First-principles data

C15 TaV2 (space group Fd-3m) by r²SCAN -> bulk modulus B_0 206 GPa [experiment: bulk modulus = 200 GPa (C15, at low temperatures)]
Al2NbRu3 (space group P4/mmm) by PBEsol -> bulk modulus B_0 230 GPa